Mn5SbFe2O12 [Cm] by PBE+U => formation energy from the elements -1.83 eV atom⁻¹
SnLi8O6 [R-3] by PBE (remark: doubtful: it includes the strain energy of another functional's geometry) => formation energy from the elements -1.84 eV atom⁻¹
Hf2CaSrO6 [P4/mmm] by LDA => formation energy from the elements -3.71 eV atom⁻¹
CaGe4S5 [I4/mmm] by PET-OMat-S (machine-learned potential) => formation energy from the elements -0.58 eV atom⁻¹